{"compound": "Se4V3(40-1) surface", "space_group": "C2/m, #12", "system": "Se-terminated, with VSe (out of VSe2) and V beneath", "method": "r²SCAN", "vacuum work function [eV]": 5.44}
{"compound": "N5Sc4Zr(001) surface", "space_group": "Immm, #71", "system": "terminated by a half layer of ZrN, with ScN beneath", "method": "r²SCAN", "vacuum work function [eV]": 1.93}